Q: What does PBE+D3(BJ) give for Cs4Sn3PbCl12 (Im-3m) (remark: doubtful: it includes the strain energy of another functional's geometry)?
A: The energy of mixing from CsPbCl3 and CsSnCl3 in the Pm-3m structure is 0.851 meV/atom.